compound  case  functional  remark  result
third transition state in the aqueous cleavage of the Ge-Ge bond of GeH2(OH)-GeH3 (a cluster model of germanium) by OH⁻ with N(CH3)4⁺  3 further explicit waters, etchant at 1 mol/L, its parts already together, associative path; at this point: H transfer  ωB97M-V/SMD//B3LYP-D4  -  partial charge on the central Ge from IAO population analysis 1.13 e; intrinsic atomic orbital (IAO) charge of the departing germanium -0.07 e
eighth transition state in the aqueous oxidation of the Ge-Si bond of Ge(OH)3-SiH3 (a cluster model of SiGe) by peracetic acid with HF  3 further explicit waters, etchant at 1 mol/L, its parts already together, multistep oxidation; at this point: H transfer  ωB97M-V/SMD//B3LYP-D4  the vibrations don't confirm a saddle  partial charge on the central Ge from IAO population analysis 0.88 e; intrinsic atomic orbital (IAO) charge of the departing silicon 1.01 e
intermediate in the aqueous cleavage of the Ge-Si bond of GeH(SiH3)2-SiH3 (a cluster model of SiGe) by OH⁻ with N(CH3)4⁺  3 further explicit waters, etchant at 1 mol/L, its parts already together, direct path with no adduct; at this point: with the bond broken and a new group on the center  ωB97M-V/SMD//B3LYP-D4  -  partial charge on the central Ge from IAO population analysis 0.45 e; intrinsic atomic orbital (IAO) charge of the departing silicon -0.27 e; WBI(Ge–O, new bond) 0.72
second intermediate in the aqueous cleavage of the Ge-Ge bond of Ge(GeH3)(OH)2-GeH3 (a cluster model of germanium) by OH⁻  6 further explicit waters, etchant at 1 mol/L, associative path; at this point: with the bond broken and a new group on the center  ωB97M-V/SMD//B3LYP-D4  -  partial charge on the central Ge from IAO population analysis 1.33 e; intrinsic atomic orbital (IAO) charge of the departing germanium -0.40 e